According to harmonic transition-state theory on RPBE//rev-vdW-DF2, the reaction SiH3SiH2* → SiH3* + SiH2* on Co/Si-terminated CoSi2(110) (remark: a bond is so stretched that an adsorbate may be little more than its pieces; the barrier may be far too high, as the path may not begin at the reactant's lowest pose; an earlier saddle may be higher) has a log10 of the forward rate constant in s⁻¹ at 200 °C of 7.2, a log10 of the forward rate constant in s⁻¹ at 300 °C of 8.1 and a log10 of the forward rate constant in s⁻¹ at 400 °C of 8.8. According to harmonic transition-state theory on RPBE//rev-vdW-DF2, the reaction HCOO* → CO2* + H* on Mo(111) (remark: the path may rise further; only an estimate, as no saddle converged) has a log10 of the forward rate constant in s⁻¹ at 200 °C of 8.5, a log10 of the forward rate constant in s⁻¹ at 300 °C of 9.2, a log10 of the forward rate constant in s⁻¹ at 400 °C of 9.6 and a lg(k_rev/s⁻¹) at 300 °C, site-normalised, unit coverages of 4.8. According to harmonic transition-state theory on rev-vdW-DF2, the reaction Ir(CH2CHCHCH2)(Cp)* → Ir(cyclo[CCHCHCHCH])(CH2CHCHCH2)* + H* on Ir(111) (remark: this method missed its lab check on barriers) has a log10 of the forward rate constant in s⁻¹ at 200 °C of 10.2, a log10 of the forward rate constant in s⁻¹ at 300 °C of 10.9, a log10 of the forward rate constant in s⁻¹ at 400 °C of 11.3, a lg(k_rev/s⁻¹) at 300 °C, site-normalised, unit coverages of -16.6 and a common logarithm of the reaction probability per molecule striking the surface from the gas at 300 °C of 0.0. According to harmonic transition-state theory on r²SCAN+rVV10//rev-vdW-DF2, the reaction CH2C* → CH2* + C* on Si-terminated TaSi2(10-12) (remark: the same calculation in rev-vdW-DF2 missed its lab check on barriers) has a log10 of the forward rate constant in s⁻¹ at 200 °C of 1.0, a log10 of the forward rate constant in s⁻¹ at 300 °C of 3.1 and a log10 of the forward rate constant in s⁻¹ at 400 °C of 4.5. According to harmonic transition-state theory on RPBE//rev-vdW-DF2, the reaction Al(Me-amd)Cl2* → Al(Me-amd)Cl* + Cl* on Al-terminated RuAl(100) (Me-amd: N,N'-dimethylacetamidinate) has a log10 of the forward rate constant in s⁻¹ at 200 °C of 9.0, a log10 of the forward rate constant in s⁻¹ at 300 °C of 9.8, a log10 of the forward rate constant in s⁻¹ at 400 °C of 10.3, a lg(k_rev/s⁻¹) at 300 °C, site-normalised, unit coverages of 12.7 and a common logarithm of the reaction probability per molecule striking the surface from the gas at 300 °C of -3.7. At the harmonic transition-state theory on optB88-vdW//rev-vdW-DF2 level, CoCl2* + SiCl3* → CoCl* + SiCl4* on CoSi(100) (Co/Si termination) (remark: the same calculation in rev-vdW-DF2 missed its lab check on barriers) shows a 200 °C forward rate constant per site at unit coverages, log10(k/s⁻¹) of -4.0, a 300 °C forward rate constant per site at unit coverages, log10(k/s⁻¹) of -0.8 and a 400 °C forward rate constant per site at unit coverages, log10(k/s⁻¹) of 1.4. At the harmonic transition-state theory on r²SCAN+rVV10//rev-vdW-DF2 level, the surface reaction Ti(NH2)I3_ads → Ti(NH)I3_ads + H_ads on TiN(100), N/Ti termination (remark: the same calculation in rev-vdW-DF2 missed its lab check on barriers) shows a log10 of the forward rate constant in s⁻¹ at 200 °C of 0.4, a log10 of the forward rate constant in s⁻¹ at 300 °C of 2.6, a log10 of the forward rate constant in s⁻¹ at 400 °C of 4.1 and a lg(k_rev/s⁻¹) at 300 °C, site-normalised, unit coverages of 6.0. According to harmonic transition-state theory on rev-vdW-DF2, the surface reaction CH3CH2CH2CH2_ads → CH3CH2CH2CH_ads + H_ads on NiSi(111), Ni/Si termination (remark: this method missed its lab check on barriers; the barrier may be too low, as DFT didn't follow the whole path) has a log10 of the forward rate constant in s⁻¹ at 200 °C of -0.5, a log10 of the forward rate constant in s⁻¹ at 300 °C of 1.9, a log10 of the forward rate constant in s⁻¹ at 400 °C of 3.5 and a lg(k_rev/s⁻¹) at 300 °C, site-normalised, unit coverages of 2.5. According to harmonic transition-state theory on rev-vdW-DF2, the surface step RuF2(ads) → RuF(ads) + F(ads) on CsCl-structured RuSi(110) with mixed Ru/Si termination (remark: this method missed its lab check on barriers) has a log10 of the forward rate constant in s⁻¹ at 200 °C of 9.6, a log10 of the forward rate constant in s⁻¹ at 300 °C of 10.3, a log10 of the forward rate constant in s⁻¹ at 400 °C of 10.7 and a lg(k_rev/s⁻¹) at 300 °C, site-normalised, unit coverages of 2.7. According to harmonic transition-state theory on r²SCAN+rVV10//rev-vdW-DF2, the surface reaction Mo(NH2)F6(ads) → Mo(HF)(NH)F5(ads) on Mo/N-terminated β-Mo2N(001) (remark: the same calculation in rev-vdW-DF2 missed its lab check on barriers; may include the slab's own magnetism; only an estimate, as no saddle converged) has a log10 of the forward rate constant in s⁻¹ at 200 °C of 0.3, a log10 of the forward rate constant in s⁻¹ at 300 °C of 2.5 and a log10 of the forward rate constant in s⁻¹ at 400 °C of 4.0. At the harmonic transition-state theory on r²SCAN+rVV10//rev-vdW-DF2 level, the reaction CH3N(CH2)CH2* → CH3NCH2* + CH2* on Al/Sc-terminated Al3Sc(111) (remark: the same calculation in rev-vdW-DF2 missed its lab check on barriers) shows a log10 of the forward rate constant in s⁻¹ at 200 °C of 1.2, a log10 of the forward rate constant in s⁻¹ at 300 °C of 3.3, a log10 of the forward rate constant in s⁻¹ at 400 °C of 4.8 and a lg(k_rev/s⁻¹) at 300 °C, site-normalised, unit coverages of -6.6. According to harmonic transition-state theory on optB88-vdW//rev-vdW-DF2, the elementary step SiC* -> C* + Si* on the Ru(0001) surface (remark: the same calculation in rev-vdW-DF2 missed its lab check on barriers) has a log10 of the forward rate constant in s⁻¹ at 200 °C of 8.9, a log10 of the forward rate constant in s⁻¹ at 300 °C of 9.5, a log10 of the forward rate constant in s⁻¹ at 400 °C of 10.0 and a lg(k_rev/s⁻¹) at 300 °C, site-normalised, unit coverages of 7.1. At the harmonic transition-state theory on r²SCAN+rVV10//rev-vdW-DF2 level, the reaction NH* → H* + N* on Rh(211) (remark: the same calculation in rev-vdW-DF2 missed its lab check on barriers; the slab's lower magnetic state isn't used) shows a log10 of the forward rate constant in s⁻¹ at 200 °C of 3.2, a log10 of the forward rate constant in s⁻¹ at 300 °C of 5.0, a log10 of the forward rate constant in s⁻¹ at 400 °C of 6.2 and a lg(k_rev/s⁻¹) at 300 °C, site-normalised, unit coverages of 1.9. According to harmonic transition-state theory on optB88-vdW//rev-vdW-DF2, scission of surface-bound Al(CH2CHCH2)(C2H5) into surface-bound Al(C2H5) and CH2CHCH2 on the Al/Co termination of CoAl(110) (remark: the same calculation in rev-vdW-DF2 missed its lab check on barriers) has a log10 of the forward rate constant in s⁻¹ at 200 °C of 10.9, a log10 of the forward rate constant in s⁻¹ at 300 °C of 11.2, a log10 of the forward rate constant in s⁻¹ at 400 °C of 11.5 and a lg(k_rev/s⁻¹) at 300 °C, site-normalised, unit coverages of 8.4. According to harmonic transition-state theory on rev-vdW-DF2, *C2H4 + *O → *CH2CH + *OH on Ni(111) (remark: this method missed its lab check on barriers) has a 200 °C forward rate constant per site at unit coverages, log10(k/s⁻¹) of 1.1, a 300 °C forward rate constant per site at unit coverages, log10(k/s⁻¹) of 3.2, a 400 °C forward rate constant per site at unit coverages, log10(k/s⁻¹) of 4.6 and a lg(k_rev/s⁻¹) at 300 °C, site-normalised, unit coverages of 5.0. According to harmonic transition-state theory on rev-vdW-DF2, the surface reaction CH3NH_ads → CH3N_ads + H_ads on IrAl(110), Al/Ir termination (remark: this method missed its lab check on barriers) has a log10 of the forward rate constant in s⁻¹ at 200 °C of 6.3, a log10 of the forward rate constant in s⁻¹ at 300 °C of 7.6, a log10 of the forward rate constant in s⁻¹ at 400 °C of 8.5 and a lg(k_rev/s⁻¹) at 300 °C, site-normalised, unit coverages of 3.0. According to harmonic transition-state theory on r²SCAN+rVV10//rev-vdW-DF2, the reaction W(OH)F4* → WOF4* + H* on Si-terminated tetragonal WSi2(112) (remark: the same calculation in rev-vdW-DF2 missed its lab check on barriers) has a log10 of the forward rate constant in s⁻¹ at 200 °C of -3.3, a log10 of the forward rate constant in s⁻¹ at 300 °C of -0.4 and a log10 of the forward rate constant in s⁻¹ at 400 °C of 1.7. At the harmonic transition-state theory on RPBE//rev-vdW-DF2 level, the dissociation of adsorbed CH2CH into adsorbed C2H2 and H on Pt(111) shows a log10 of the forward rate constant in s⁻¹ at 200 °C of 4.7, a log10 of the forward rate constant in s⁻¹ at 300 °C of 6.2, a log10 of the forward rate constant in s⁻¹ at 400 °C of 7.3 and a lg(k_rev/s⁻¹) at 300 °C, site-normalised, unit coverages of 5.8. At the harmonic transition-state theory on optB88-vdW//rev-vdW-DF2 level, the reaction Ta(CH3NCH2)(N(CH3)2)* → Ta(N(CH3)2)* + CH3NCH2* on Al-terminated Al3Ta(110) (remark: the same calculation in rev-vdW-DF2 missed its lab check on barriers; a much lower path may exist) shows a log10 of the forward rate constant in s⁻¹ at 200 °C of -6.7, a log10 of the forward rate constant in s⁻¹ at 300 °C of -3.2, a log10 of the forward rate constant in s⁻¹ at 400 °C of -0.7 and a lg(k_rev/s⁻¹) at 300 °C, site-normalised, unit coverages of 7.6. According to harmonic transition-state theory on optB88-vdW//rev-vdW-DF2, the reaction CHNH2* → CHNH* + H* on Hf/N-terminated HfN(100) (remark: the same calculation in rev-vdW-DF2 missed its lab check on barriers) has a log10 of the forward rate constant in s⁻¹ at 200 °C of 9.4, a log10 of the forward rate constant in s⁻¹ at 300 °C of 10.0 and a log10 of the forward rate constant in s⁻¹ at 400 °C of 10.5. According to harmonic transition-state theory on r²SCAN+rVV10//rev-vdW-DF2, the reaction Mo(OH)* + H* → Mo* + H2O* on Si-terminated hexagonal MoSi2(10-11) (remark: the same calculation in rev-vdW-DF2 missed its lab check on barriers; the saddle is only one stage's, and another may be higher; DFT didn't follow the whole path) has a 200 °C forward rate constant per site at unit coverages, log10(k/s⁻¹) of -8.6, a 300 °C forward rate constant per site at unit coverages, log10(k/s⁻¹) of -5.0, a 400 °C forward rate constant per site at unit coverages, log10(k/s⁻¹) of -2.4 and a lg(k_rev/s⁻¹) at 300 °C, site-normalised, unit coverages of 12.1. According to harmonic transition-state theory on RPBE//rev-vdW-DF2, the dissociation of Rh(CH3CH(CH2)CH3)(PF3)2* into Rh(PF3)2* and CH3CH(CH2)CH3* on Al/Rh-terminated RhAl(110) has a log10 of the forward rate constant in s⁻¹ at 200 °C of 6.4, a log10 of the forward rate constant in s⁻¹ at 300 °C of 7.5, a log10 of the forward rate constant in s⁻¹ at 400 °C of 8.3 and a lg(k_rev/s⁻¹) at 300 °C, site-normalised, unit coverages of 1.0. At the harmonic transition-state theory on optB88-vdW//rev-vdW-DF2 level, the surface reaction AlHF2_ads → AlHF_ads + F_ads on NiAl(110), Al/Ni termination (remark: the same calculation in rev-vdW-DF2 missed its lab check on barriers) shows a log10 of the forward rate constant in s⁻¹ at 200 °C of 4.0, a log10 of the forward rate constant in s⁻¹ at 300 °C of 5.7, a log10 of the forward rate constant in s⁻¹ at 400 °C of 6.9, a lg(k_rev/s⁻¹) at 300 °C, site-normalised, unit coverages of 12.1 and a common logarithm of the reaction probability per molecule striking the surface from the gas at 300 °C of 0.0. According to harmonic transition-state theory on rev-vdW-DF2, dissociation of adsorbed W((CH3)3CN) into W* and (CH3)3CN* on W(110) (remark: this method missed its lab check on barriers; a bond is so stretched that an adsorbate may be little more than its pieces; a ligand is bound by another atom than usual; the saddle has no imaginary mode on a rigid slab; the path may not begin at the reactant's pose) has a log10 of the forward rate constant in s⁻¹ at 200 °C of 4.1, a log10 of the forward rate constant in s⁻¹ at 300 °C of 5.5 and a log10 of the forward rate constant in s⁻¹ at 400 °C of 6.5. According to harmonic transition-state theory on RPBE//rev-vdW-DF2, the reaction Ta(NH3)F5* → Ta(NH2)F5* + H* on N-terminated ε-TaN(10-11) (remark: the barrier may be far too high, as the path may not begin at the reactant's lowest pose) has a log10 of the forward rate constant in s⁻¹ at 200 °C of -5.0, a log10 of the forward rate constant in s⁻¹ at 300 °C of -1.8 and a log10 of the forward rate constant in s⁻¹ at 400 °C of 0.4. At the harmonic transition-state theory on optB88-vdW//rev-vdW-DF2 level, CH3CCH* → CH3CC* + H* on the Al-terminated Al3Ti(110) surface (remark: the same calculation in rev-vdW-DF2 missed its lab check on barriers) shows a log10 of the forward rate constant in s⁻¹ at 200 °C of 5.2, a log10 of the forward rate constant in s⁻¹ at 300 °C of 6.8, a log10 of the forward rate constant in s⁻¹ at 400 °C of 7.9, a lg(k_rev/s⁻¹) at 300 °C, site-normalised, unit coverages of 10.2 and a common logarithm of the reaction probability per molecule striking the surface from the gas at 300 °C of 0.0. At the harmonic transition-state theory on rev-vdW-DF2 level, CH3N(CH3)CH2CH(CH2)O* → CH3N(CH3)CH2CHCH2* + O* on the Al-terminated θ-CuAl2(001) surface (remark: this method missed its lab check on barriers; the surface itself rearranges) shows a log10 of the forward rate constant in s⁻¹ at 200 °C of 10.1, a log10 of the forward rate constant in s⁻¹ at 300 °C of 10.7 and a log10 of the forward rate constant in s⁻¹ at 400 °C of 11.1. According to harmonic transition-state theory on RPBE//rev-vdW-DF2, the reaction HCOOH* → HCO* + OH* on Co(0001) (remark: the barrier may be far too high, as the path may not begin at the reactant's lowest pose) has a log10 of the forward rate constant in s⁻¹ at 200 °C of 0.9, a log10 of the forward rate constant in s⁻¹ at 300 °C of 2.8, a log10 of the forward rate constant in s⁻¹ at 400 °C of 4.2, a lg(k_rev/s⁻¹) at 300 °C, site-normalised, unit coverages of 4.4 and a common logarithm of the reaction probability per molecule striking the surface from the gas at 300 °C of -13.4. At the harmonic transition-state theory on RPBE//rev-vdW-DF2 level, the surface reaction Ti(C2H5)Br3* → Ti(C2H4)Br3* + H* on the Al-terminated γ-TiAl(110) surface (remark: further bonds break past the saddle) shows a log10 of the forward rate constant in s⁻¹ at 200 °C of 4.4, a log10 of the forward rate constant in s⁻¹ at 300 °C of 5.9, a log10 of the forward rate constant in s⁻¹ at 400 °C of 7.0 and a lg(k_rev/s⁻¹) at 300 °C, site-normalised, unit coverages of 7.4. According to harmonic transition-state theory on r²SCAN+rVV10//rev-vdW-DF2, NH2* dissociation to NH* + H* on Si-terminated IrSi(011) (cell axes ordered b < a < c) (remark: the same calculation in rev-vdW-DF2 missed its lab check on barriers) has a log10 of the forward rate constant in s⁻¹ at 200 °C of -3.7, a log10 of the forward rate constant in s⁻¹ at 300 °C of -0.9, a log10 of the forward rate constant in s⁻¹ at 400 °C of 1.0 and a lg(k_rev/s⁻¹) at 300 °C, site-normalised, unit coverages of 7.5. According to harmonic transition-state theory on optB88-vdW//rev-vdW-DF2, the reaction NH3* + I* → NH2* + HI* on Si-terminated MnP-type RhSi(011) (axes b < a < c) (remark: the same calculation in rev-vdW-DF2 missed its lab check on barriers) has a 200 °C forward rate constant per site at unit coverages, log10(k/s⁻¹) of 1.4, a 300 °C forward rate constant per site at unit coverages, log10(k/s⁻¹) of 3.6, a 400 °C forward rate constant per site at unit coverages, log10(k/s⁻¹) of 5.1 and a lg(k_rev/s⁻¹) at 300 °C, site-normalised, unit coverages of 11.5. At the harmonic transition-state theory on optB88-vdW//rev-vdW-DF2 level, SiF3* → SiF2* + F* on the Si-terminated NiSi2(111) surface (remark: the same calculation in rev-vdW-DF2 missed its lab check on barriers) shows a log10 of the forward rate constant in s⁻¹ at 200 °C of 0.9, a log10 of the forward rate constant in s⁻¹ at 300 °C of 2.9, a log10 of the forward rate constant in s⁻¹ at 400 °C of 4.3 and a lg(k_rev/s⁻¹) at 300 °C, site-normalised, unit coverages of 6.0.